Calculated properties

amorphous Si3N4, surface groups: 4.3 NH2/nm² + 4.3 NH/nm², bis(ethylcyclopentadienyl)ruthenium adsorbed on a full inhibitor layer of methanesulfonic acid (bound by MeSO3H + NH2* → CH3SO3* + NH3; 3.4 per nm²), less one molecule per cell,, 1.16 nm² slab cell, gas phase at 10 Pa by transition-state theory on optB88-vdW//r²SCAN+rVV10 (remark: not checked against measurements; one patch of a glass that a learned potential made; the slab has a lower form; with estimated vibrations) → log10 of the equilibrium fractional coverage by the intact molecule, ignoring reactions (250 °C) -4.3
amorphous SiO2 with 4.1 OH per nm², bis(ethylcyclopentadienyl)ruthenium adsorbed on a full inhibitor layer of butanoic acid (bound by nPrCOOH + OH* → C4H7O2* + H2O; 3.4 per nm²), 1.45 nm² cell, gas at 10 Pa by transition-state theory on optB88-vdW//r²SCAN+rVV10 (remark: not checked against measurements; one patch of a glass that a learned potential made; the slab has a lower form; with estimated vibrations) → log10 of the equilibrium fractional coverage by the intact molecule, ignoring reactions (250 °C) -4.0
TiN(111) + 1 ML O (next-layer N sites) + 1/3 ML H (on O), (ethylcyclopentadienyl)(pyrrolyl)ruthenium adsorbed, 0.93 nm² slab cell, gas phase at 10 Pa by transition-state theory on rev-vdW-DF2//r²SCAN+rVV10 (remark: not checked against measurements) → log10 of the equilibrium fractional coverage by the intact molecule, ignoring reactions (250 °C) -3.4
amorphous Al2O3 with 7.2 OH/nm², 3-hexyne adsorbed, 1.11 nm² slab cell, gas phase at 10 Pa by transition-state theory on r²SCAN+rVV10 (remark: not checked against measurements; includes a surface proton's move; one patch of a glass that a learned potential made; the slab has a lower form) → log10 of the equilibrium fractional coverage by the intact molecule, ignoring reactions (250 °C) -5.6